the study of a defect (r²SCAN, against HSE06's band edges) predicts that interstitial H in Na2Cu2MgZnTe4 [Pm] has a mid-gap defect formation energy in the most favourable chemical-potential limit of 1.03 eV.

the study of a defect (r²SCAN, against HSE06's band edges, with one trapped carrier's self-interaction removed) gives the H interstitial (H$_{\mathrm{i}}$) in ordered Hf$_{0.5}$Ti$_{0.5}$O$_{2}$ [C2/c] a mid-gap defect formation energy in the most favourable chemical-potential limit of 0.44 eV.

the study of a defect (r²SCAN, against HSE06's band edges) predicts that the H interstitial (H$_{\mathrm{i}}$) in Cu$_{2}$BeSiTe$_{4}$ [I-4] has a mid-gap defect formation energy in the most favourable chemical-potential limit of 1.67 eV.

the study of a defect (r²SCAN, against HSE06's band edges) gives interstitial H in LiInO2 [R-3m] a mid-gap defect formation energy in the most favourable chemical-potential limit of -0.20 eV.

the study of a defect (r²SCAN, against HSE06's band edges) predicts that the H interstitial (H$_{\mathrm{i}}$) in Ba$_{3}$Sr$_{9}$Bi$_{4}$I$_{4}$Br$_{8}$ [C2] has a mid-gap defect formation energy in the most favourable chemical-potential limit of 1.20 eV.

the study of a defect (r²SCAN+rVV10, against HSE06's band edges, with one trapped carrier's self-interaction removed) gives P substituting for S (P$_{\mathrm{S}}$) in LiZnGaS$_{3}$ [Cm] a mid-gap defect formation energy in the most favourable chemical-potential limit of 0.45 eV.

the study of a defect (r²SCAN+rVV10, against HSE06's band edges) gives interstitial H in Hg4CdS5 [P3m1] a mid-gap defect formation energy in the most favourable chemical-potential limit of 0.54 eV.

the study of a defect (r²SCAN, against HSE06's band edges, with one trapped carrier's self-interaction removed) gives Zn substituting for In (Zn$_{\mathrm{In}}$) in β-indium sulphide a mid-gap defect formation energy in the most favourable chemical-potential limit of 1.31 eV.

the study of a defect (r²SCAN+rVV10, against HSE06's band edges) predicts that interstitial H in P4O6 [P21/m] has a mid-gap defect formation energy in the most favourable chemical-potential limit of 1.45 eV.

the study of a defect (r²SCAN+rVV10, against HSE06's band edges, with one trapped carrier's self-interaction removed) gives P substituting for S (P$_{\mathrm{S}}$) in LiAgSiS$_{3}$ [C222$_{1}$] a mid-gap defect formation energy in the most favourable chemical-potential limit of 1.00 eV and an acceptor-related photoluminescence band maximum ħω_max of 2.02 eV.

the study of a defect (r²SCAN, against HSE06's band edges) predicts that Ni substituting for Cu (Ni$_{\mathrm{Cu}}$) in Cu$_{2}$CdSnSe$_{2}$S$_{2}$ [C2] has a mid-gap defect formation energy in the most favourable chemical-potential limit of 0.45 eV.

the study of a defect (r²SCAN+rVV10, against HSE06's band edges, with one trapped carrier's self-interaction removed) predicts that Sb substituting for Te (Sb$_{\mathrm{Te}}$) in CdBe$_{3}$Te$_{4}$ [Pmn2$_{1}$] has a mid-gap defect formation energy in the most favourable chemical-potential limit of 0.25 eV.

the study of a defect (r²SCAN+rVV10, against HSE06's band edges) predicts that Ge on Tl's site in Mg2TlSn2As5 [C222] has a mid-gap defect formation energy in the most favourable chemical-potential limit of -0.41 eV.

the study of a defect (r²SCAN, against HSE06's band edges) gives interstitial H in B4As3P [I-42m] a mid-gap defect formation energy in the most favourable chemical-potential limit of 3.16 eV.

the study of a defect (r²SCAN, against HSE06's band edges) predicts that Co substituting for Ni (Co$_{\mathrm{Ni}}$) in KNi$_{2}$AlO$_{6}$ [Cmcm] has a mid-gap defect formation energy in the most favourable chemical-potential limit of 0.70 eV.

the study of a defect (r²SCAN, against HSE06's band edges) predicts that the H interstitial (H$_{\mathrm{i}}$) in AgCu$_{3}$TiTe$_{4}$ [P-43m] has a mid-gap defect formation energy in the most favourable chemical-potential limit of 1.81 eV and a formation energy of interstitial H⁺ with the Fermi level at the valence band maximum (H$_{2}$ gas reference) of 1.14 eV.

the study of a defect (r²SCAN, against HSE06's band edges) predicts that Ca on Pr's site in PrIrH6 [R-3m] has a mid-gap defect formation energy in the most favourable chemical-potential limit of 1.55 eV.

the study of a defect (r²SCAN, against HSE06's band edges) predicts that the Ni interstitial (Ni$_{\mathrm{i}}$) in MgZn$_{2}$WO$_{6}$ [R3] has a mid-gap defect formation energy in the most favourable chemical-potential limit of 0.23 eV and a formation energy of interstitial Ni at mid-gap, referenced to elemental Ni of 0.23 eV.

the study of a defect (r²SCAN, against HSE06's band edges) gives the H interstitial (H$_{\mathrm{i}}$) in rutile hafnium dioxide [P4$_{2}$/mnm] a mid-gap defect formation energy in the most favourable chemical-potential limit of 0.97 eV.

the study of a defect (r²SCAN, against HSE06's band edges) predicts that P on S's site in Li4MgZn2S5 [P-4m2] has a mid-gap defect formation energy in the most favourable chemical-potential limit of 1.16 eV and an acceptor-related photoluminescence band maximum ħω_max of 1.81 eV.

the study of a defect (r²SCAN, against HSE06's band edges) predicts that the H interstitial (H$_{\mathrm{i}}$) in Ga$_{3}$BAs$_{4}$ [I-42m] has a mid-gap defect formation energy in the most favourable chemical-potential limit of 1.65 eV.

the study of a defect (r²SCAN, against HSE06's band edges) predicts that Cd substituting for La (Cd$_{\mathrm{La}}$) in La$_{4}$Zn$_{3}$W$_{3}$O$_{18}$ [C2] has a mid-gap defect formation energy in the most favourable chemical-potential limit of 0.48 eV.

the study of a defect (r²SCAN+rVV10, against HSE06's band edges) predicts that Sb substituting for Se (Sb$_{\mathrm{Se}}$) in Sn$_{2}$SiSe$_{4}$ [P2$_{1}$2$_{1}$2$_{1}$] has a mid-gap defect formation energy in the most favourable chemical-potential limit of 0.89 eV.

the study of a defect (r²SCAN, against HSE06's band edges, with one trapped carrier's self-interaction removed) predicts that K substituting for Sr (K$_{\mathrm{Sr}}$) in strontium gallium tantalate (Sr$_{2}$GaTaO$_{6}$) [I4/m] has a mid-gap defect formation energy in the most favourable chemical-potential limit of -0.38 eV.

the study of a defect (r²SCAN, against HSE06's band edges) gives the H interstitial (H$_{\mathrm{i}}$) in RbCuO [I4/mmm] a mid-gap defect formation energy in the most favourable chemical-potential limit of 1.71 eV and a formation energy of interstitial H⁺ with the Fermi level at the valence band maximum of 0.01 eV.

the study of a defect (r²SCAN, against HSE06's band edges) predicts that the H interstitial (H$_{\mathrm{i}}$) in YAsP$_{4}$ [P2$_{1}$/m] has a mid-gap defect formation energy in the most favourable chemical-potential limit of 0.79 eV.

the study of a defect (r²SCAN, against HSE06's band edges, with one trapped carrier's self-interaction removed) predicts that Na substituting for Be (Na$_{\mathrm{Be}}$) in LiBe$_{2}$InTe$_{4}$ [Pc] has a mid-gap defect formation energy in the most favourable chemical-potential limit of 0.85 eV.

the study of a defect (r²SCAN+rVV10, against HSE06's band edges) gives Se substituting for Br (Se$_{\mathrm{Br}}$) in ordered Hf$_{0.5}$Zr$_{0.5}$Br$_{4}$ [P2] a mid-gap defect formation energy in the most favourable chemical-potential limit of 1.10 eV.

the study of a defect (r²SCAN+rVV10, against HSE06's band edges, with one trapped carrier's self-interaction removed) predicts that Mg substituting for Sc (Mg$_{\mathrm{Sc}}$) in BiSc$_{4}$IrSb$_{4}$I$_{30}$ [P1] has a mid-gap defect formation energy in the most favourable chemical-potential limit of -0.14 eV.

the study of a defect (r²SCAN+rVV10, against HSE06's band edges) predicts that As substituting for Se (As$_{\mathrm{Se}}$) in Mg$_{3}$In$_{4}$Se$_{9}$ [C2] has a mid-gap defect formation energy in the most favourable chemical-potential limit of 1.24 eV.

the study of a defect (r²SCAN+rVV10, against HSE06's band edges) predicts that the H interstitial (H$_{\mathrm{i}}$) in Zn$_{2}$Be$_{8}$PoTe$_{9}$ [P1] has a mid-gap defect formation energy in the most favourable chemical-potential limit of 1.71 eV.

the study of a defect (r²SCAN+rVV10, against HSE06's band edges) gives the H interstitial (H$_{\mathrm{i}}$) in AgCu$_{2}$VTe$_{4}$ [P-42m] a mid-gap defect formation energy in the most favourable chemical-potential limit of 1.82 eV.